Simulation summary

Task: estimate the r2SCAN on HSE06 geometries result for a Mo–Ga defect pair (Mo_In–Ga_In) in bixbyite In2O3 (charge +2, spin 1/2, on the In site with 6 O at a mean 2.19 Å and the In site with 6 O at a mean 2.19 Å, about C1 symmetry, nucleus: O with 1 Mo at 1.94 Å and 3 In at 2.25 to 2.36 Å, 1.94 Å from the atom with the most spin) (remark: in a test radical the isotropic part was over 25% off the all-electron value).
Answer: ¹⁷O Fermi contact term -7.68 MHz and anisotropic ¹⁷O hyperfine coupling constant b (A∥ = a + 2b) -7.18 MHz

Q: What does r2SCAN+rVV10//rev-vdW-DF2 give for the reaction Cu(CF2C(O)CHC(CF3)O)(hfac)* → Cu(CF2C(O)CHC(CF3)O)* + hfac* on Al/Cu-terminated η2-CuAl(001) (axes b < c < a) (hfac: hexafluoroacetylacetonate) (remark: this method puts whole depositions too far uphill)?
A: The reaction energy with each species adsorbed separately is -0.53 eV.

Task: estimate the DD-RSH-CAM result for an Er-for-Ta substitution in Aurivillius-phase SrBi2Ta2O9 (space group Cmc2_1) (remark: a further charge may be stable).
Answer: max. stable charge state q 0.00 e and q_min (lowest stable charge state) -2 e

Q: What does r2SCAN on r2SCAN+rVV10 geometries give for a C atom (bonded to 3 H and N; C-N 1.45 Å; one of 4 alike) of intact adsorbed ZrCp(NMe2)3 on Si(100)-(2×1):F with F–Si–Si–F dimers (0.85 nm⁻² coverage) (remark: at best metastable, as a reacted form is lower)?
A: The ground-state Bader charge of C is 0.33 e, the C Bader charge (core-hole state, incl. hole charge) is -0.75 e, the increase in the adsorbate's Bader electron population with the core hole (an overestimate of the charge transfer) is 0.12 and the max–min spread in initial-state C 1s chemical shifts among like atoms is 0.48 eV.

Q: What does ωB97M-V//ωB97X-D3(BJ) give for gaseous GaMe2(iPr-amd) (name: (N,N'-diisopropylacetamidinato)dimethylgallium)?
A: The energy of the relaxed cation relative to the cation at the neutral geometry is -0.29 eV.

Task: estimate the DD-r2SCAN result for an In–In defect pair (In_Ge–In_Ge) in α-Ge (net spin moment: 0 μB for charge 0, 1 μB for charge -1) (remark: the pair isn't bound at some charges; such values missed their lab check).
Answer: relaxation energy in charge state 0, from the equilibrium geometry of charge state -1 0.09 eV, Huang–Rhys S of the final charge state 0 after a vertical transition at the geometry of charge state -1 6.9, effective vibrational quantum ħΩ at charge 0 along the generalized coordinate Q between charge states 0 and -1 14 meV, relaxation energy in charge state -1, from the equilibrium geometry of charge state 0 0.12 eV, Huang–Rhys S of the final charge state -1 after a vertical transition at the geometry of charge state 0 7.4 and effective vibrational quantum ħΩ at charge -1 along the generalized coordinate Q between charge states 0 and -1 17 meV

Task: estimate the HSE06 ΔSCF on r2SCAN+rVV10 geometries result for a surface O atom (bonded to 2 H and Zn; donating an H bond to O; 0.7 Å above the adsorbate-free surface's top heavy atom) beside reacted SiH3(NiPr2) (split into C6H16NSi (on O) and H (on Zn)) on hydroxylated wurtzite ZnO(0001), with 5.6 bridging OH per nm² (coverage 0.92 per nm²) (remark: its lab check passed, but had no case like this; the slab has an unscreened polarization field; the slab's own field lowers the top's lines by roughly 0.2 eV against the substrate's; other products may be lower).
Answer: O 1s core ionization energy (relative to the vacuum level of the surface with no adsorbate, calibrated using one experimental peak) 536.13 eV and O 1s core-level shift with respect to the substrate line 3.01 eV

Q: What does PBEsol give for a single Ta adatom on Cu(110) under 3% of biaxial compression (remark: the same calculation in r2SCAN+rVV10 missed its lab check on metal adatoms; the adatom is metastable, as it's lower once it enters or rearranges the surface; the adatom is partly embedded, or the surface buckles under it)?
A: The ΔE_ads from the free atom (negative = exothermic) is -6.354 eV.

Task: estimate the r2SCAN+rVV10 result for Sc-doped polar orthorhombic HfO2 (Pca2₁) with Sc on 6.25% of cation sites and charge-compensating vacancies on 1.56% of O sites (biaxially strained (-3%) (111) film, single Hf30Sc2O63 SQS, coherent polarization reversal, O-crossing path through Pbcm (cation planes traversed)).
Answer: average relative displacement of anions and cations on polarization reversal 0.672 Å and effective charge of an anion over its travel -2.02 e

Q: What does LAK on r2SCAN geometries give for an O atom (bonded to 3 In; 3.98 Å from the defect) at interstitial H (charge +1; as a hydroxyl; nearest metals Ga at 2.4 Å, In at 2.6 Å, In at 2.6 Å, In at 2.7 Å and In at 2.9 Å) in amorphous In-Ga-O with In:Ga = 1:1 (remark: such values missed their lab check; a learned potential made the glass)?
A: The ¹⁷O C_Q is 5.54 MHz.

Q: What does LDA on PBEsol geometries give for Cu randomly substituted for Al in cubic intermetallic Al3Sc (space group Pm-3m) (16% of Al sites, equivalent to 12.0 per 100 total lattice sites)?
A: The g(EF), electronic density of states per atom at the Fermi level is 0.36 states/(eV atom).

Q: What does transition-state theory with Eckart tunneling on PW6B95-D3(BJ)//ωB97X-D3(BJ) give for the gas-phase protolysis Ni(EtCp)2 + CH3OH → Ni(CH3O)(EtCp) + EtCpH (EtCpH: 1-ethylcyclopentadiene) (remark: the same calculation in ωB97M-V missed its lab check on rates)?
A: The log10 of the high-pressure-limit rate constant (cm³ molecule⁻¹ s⁻¹) at 100 °C is -28.0, the log10 of the high-pressure-limit rate constant (cm³ molecule⁻¹ s⁻¹) at 200 °C is -25.2, the log10 of the high-pressure-limit rate constant (cm³ molecule⁻¹ s⁻¹) at 300 °C is -23.4 and the log10 of the high-pressure-limit rate constant (cm³ molecule⁻¹ s⁻¹) at 400 °C is -22.1.

Task: estimate the optB88-vdW//rev-vdW-DF2 result for the reaction MoO2Br2* → MoO2Br* + Br* on Si-terminated Mo3Si(110) precovered with 7.4 CH3 per nm² (1.35 nm² cell) (remark: the same calculation in rev-vdW-DF2 missed its lab check on clean surfaces' barriers; the layer has a lower arrangement that the search missed; the surface itself rearranges; the layer rearranges into a higher form than its reference, and a lower one may exist).
Answer: transition-state energy relative to the gas-phase reactant 0.25 eV and ETS(covered) − ETS(clean), both relative to the gas phase 3.11 eV

Task: estimate the r2SCAN+rVV10//rev-vdW-DF2 result for SiH2I2* → SiHI2* + H* on a RuSi(110) slab (CsCl type, Ru/Si-terminated) with a preadsorbed Cl coverage of 7.2 nm⁻² (in-plane cell area 0.97 nm²) (remark: the same calculation in rev-vdW-DF2 missed its lab check on clean surfaces' barriers; the layer rearranges into a higher form than its reference, and a lower one may exist; the surface itself rearranges).
Answer: activation energy of the reverse reaction from the separately adsorbed products 1.03 eV

Task: estimate the r2SCAN molecular dynamics result for the recoil ejection of F from the surface of fluorinated anatase TiO2(101), with 5.2 terminal F and 5.2 bridging F per nm² (topmost F, bonded to 1 surface Ti atom, initial velocity along the outward normal, 1.16 nm² supercell, T = 0 K) (remark: not checked against measurements; from the kinematics of one elastic head-on hit from behind, so not a sputtering threshold).
Answer: kinematic minimum of the He ion energy for producing the threshold recoil 10.7 eV, kinematic minimum of the Ne ion energy for producing the threshold recoil 6.15 eV, kinematic minimum of the Ar ion energy for producing the threshold recoil 7.03 eV, kinematic minimum of the Kr ion energy for producing the threshold recoil 10.2 eV, kinematic minimum of the Xe ion energy for producing the threshold recoil 13.9 eV and threshold incident electron energy Eth for knock-on ejection 50.7 keV

Task: estimate the RPBE//r2SCAN+rVV10 result for the reaction Cl(g) → Cl(surface) on rearranged form of bare β-Si3N4(0001), after adsorbing 2.7 Cl per nm² (1.50 nm² cell) (remark: not checked against measurements; a rebuilt layer, which a real surface needn't reach; its edge-sharing tetrahedra may be unusually reactive).
Answer: cumulative average reaction energy up to this coverage, starting from zero -2.99 eV

Task: estimate the HSE06 on r2SCAN geometries result for a Ga atom (bonded to 4 O; 2.74 Å from the defect) at interstitial H (charge -1; as a hydroxyl; nearest metals Zn at 2.3 Å, Zn at 2.5 Å, Ga at 2.6 Å, Ga at 2.6 Å and Zn at 2.7 Å) in a-In–Ga–Zn–O with cation ratio In:Ga:Zn = 1:3:6 (remark: such values missed their lab check; a learned potential made the glass; it may ionize in a larger cell; metals trap two of the electrons, and in HSE06 such forms are almost never as stable as charge +1; the sign means little, as η is near 1).
Answer: ⁷¹Ga quadrupolar coupling constant C_Q -9.0 MHz

Task: estimate the HSE06 result for V_O with NH added, near the amorphous HfO2/amorphous In2O3 interface (distance from interface 1 into the amorphous HfO2: 5.4 Å) (remark: one site in one model; the passivant doesn't stay bonded at the defect; its depth differs with its charge).
Answer: net spin moment, q = +5 1 Bohr magnetons and maximum on-site spin moment from Hirshfeld partitioning, on N, charge state +5 0.46 Bohr magnetons

Task: estimate the PBEsol result for the polar Pca2₁ phase of Hf0.25Zr0.75O2 with 3.12 cat.% Ge (zero stress, single Zr24Hf7GeO64 SQS cell, homogeneous polarization switching with polar and spacer layers interchanged) (remark: not checked against measurements; another path to the same state is lower).
Answer: ferroelectric switching barrier 82.1 meV per formula unit

Q: What does LAK + Landauer transport give for the (43-71) twin boundary in WC-type TaN (remark: the same calculation in r2SCAN missed its lab check on pure metals' clean boundaries; a lower structure may exist; sensitive to the cell, as the crystal has few channels)?
A: The RA product is 201 fΩ m², the mean electron reflection probability is 85.2 % and the Landauer conductance per unit area is 0.004248 ×10¹⁵ S/m².

Task: estimate the CCSD(T)//ωB97X-D3(BJ) result for the gas-phase dissociative ionization e⁻ + La(NMe2)2(OH) → La(NMe2)2⁺ + OH + 2 e⁻ (remark: not checked against measurements).
Answer: 0 K thermochemical limit for the reaction 9.79 eV

Q: What does HSE06 give for a Pt interstitial in monoclinic scandium aluminum nitride (ScAl7N8) (space group Cm) (chemically ordered alloy, elemental reservoirs (Δμi = 0 for all species)) (remark: a lower state may be missing; not converged with the cell's size; a hybrid suits this metal reservoir poorly; not checked against measurements)?
A: The energy of defect formation with the Fermi level at the gap centre is 4.96 eV, the lowest-formation-energy charge state at midgap is 0.00 e, the E_form at the VBM (q = +1) is 3.58 eV, the E_form at the VBM (q = 0) is 4.96 eV and the E_form at the VBM (q = -2) is 15.01 eV.

Task: estimate the TASK result for a V_O defect in the vicinity of the interface between Al2O3 and the Ga-terminated (001) surface of GaAs (5.9 Å into the amorphous Al2O3 from interface 2, the lower cation-terminated (001) face of GaAs against Al2O3, at a site bonded to 3 Al) (remark: one site in one model; shallow levels aren't counted; includes a wider rearrangement of the stack; a lower structure may be missing).
Answer: charge state with minimum formation energy at the GaAs VBM 2 e and stable charge q at the GaAs conduction-band edge Fermi level position 0.00 e

Task: estimate the PBE0-D3(BJ)//ωB97X-D3(BJ) result for the product complex in the WCl5 + GeH3Cl abstraction channel of the gas-phase WCl6 + GeH3 reaction (doublet spin state) (remark: not checked against measurements; strong spin-orbit coupling is left out).
Answer: H_rel (298 K, separated reactants as zero) -211.7 kJ/mol

Task: estimate the r2SCAN+rVV10 result for the band of the symmetric Al-C stretch of CH2 bonded to Al and C (mixed with the Hf-O stretch of OH bonded to Al and Hf; one mode per cell) at the reacting site after the step O-H* + AlEt3 → O-AlEt2* + C2H6 on hydroxylated monoclinic HfO2(-111), with 2.3 terminal OH and 2.3 bridging OH per nm² (1.3 nm² cell) (remark: such values missed their lab check in r2SCAN+rVV10; the product may have lower forms).
Answer: harmonic frequency 541 cm^-1

Task: estimate the PBEsol at r2SCAN's lattice result for B on Ga's site next to interstitial N in wurtzite GaN (space group P63mc) (charge +3, Cs symmetry, local vibrational mode: the highest of 13, shared by the defect's N and B).
Answer: harmonic vibrational frequency 1303 cm^-1

Q: What does LAK on r2SCAN geometries give for an H atom (neighbours Ga at 1.59 Å (which has 3 O), Ga at 1.78 Å (4 O); nearest O at 2.31 and 2.48 Å) at an O vacancy holding two H (charge 0; as two H on metals; the missing O was bonded to 3 Ga; nearest metals Ga at 1.7 Å, Ga at 1.9 Å, Ga at 2.0 Å, Ga at 3.2 Å and Zn at 3.2 Å) in amorphous Ga-Zn-O with Ga:Zn = 5:1 (remark: such values missed their lab check, which had only other elements; a learned potential made the glass; includes a lasting rearrangement of the glass)?
A: The quadrupolar coupling C_Q(²H) is 0.105 MHz and the η (EFG) is 0.12.

Q: What does r²SCAN give for N on Si's site near the interface of SiO2 on Si(001) (model 3) (7.3 Å on the silicon side of interface no. 1) (remark: one site in one model; the same calculation in HSE06 missed its lab check)?
A: The +1/0 CTL with respect to the VBM of Si is 0.02 eV and the 0/-1 CTL with respect to the VBM of Si is 0.63 eV.

Task: estimate the LAK on r2SCAN geometries result for an O atom (bonded to 1 In and 2 Ga; 2.42 Å from the defect) at interstitial H (charge +1; as a hydroxyl; nearest metals Ga at 2.4 Å, Ga at 2.5 Å, Ga at 2.6 Å, In at 2.8 Å and Zn at 2.8 Å) in a-In–Ga–Zn–O with cation ratio In:Ga:Zn = 2:3:1 (remark: such values missed their lab check; a learned potential made the glass).
Answer: ¹⁷O C_Q 4.56 MHz

Task: estimate the r2SCAN+rVV10//rev-vdW-DF2 result for the reaction Ni(tmeda)Cl2* → NiCl2* + tmeda* on Ni/Si-terminated NiSi(111) precovered with 5.2 CH3 per nm² (1.54 nm² cell, tmeda: tetramethylethylenediamine) (remark: the same calculation in rev-vdW-DF2 missed its lab check on clean surfaces' barriers; the clean surface's value is doubtful; DFT didn't follow the whole path; may be bound too weakly, as this method favours another spin; it binds differently on the clean surface).
Answer: ETS(covered) − ETS(clean), both relative to the gas phase 2.35 eV

Q: What does r2SCAN ΔSCF give for a random atom in a-In–Ga–Zn–O with cation ratio In:Ga:Zn = 10:1:1 (free of defects) (remark: not checked against measurements; a learned potential made the glass)?
A: The average In 3d binding energy shift of 14 sites with respect to the In average in the defect-free film is 0.05 eV, the In 3d binding energy minus its mean over In atoms in the defect-free film, lowest of 14 sites is -0.27 eV, the highest In 3d core-level shift among 14 sites, relative to the mean In 3d binding energy of the defect-free film is 0.32 eV, the 1σ width of the In 3d core-level shift (CLS) distribution for 14 sites is 0.17 eV, the In 3d XPS binding-energy shift from the element's average in the defect-free film (mean over the 6 sites 5-fold coordinated by O) is 0.11 eV and the In 3d XPS binding-energy shift from the element's average in the defect-free film (mean over the 8 sites 6-fold coordinated by O) is 0.01 eV.

Q: What does r2SCAN+rVV10 give for a single Bi adatom on clean AlN(10-10)?
A: The nearest-neighbour distance to N at the saddle point for the most facile hop is 2.59 Å, the adatom z coordinate at the saddle point of the easiest hop, with the clean surface's topmost atom at z = 0 is 2.03 Å, the net Bader charge at the saddle point of the lowest-energy hopping path is -0.08 e and the absolute value of the Hirshfeld-projected spin moment on the adatom, easiest-hop TS is 0.44 Bohr magnetons.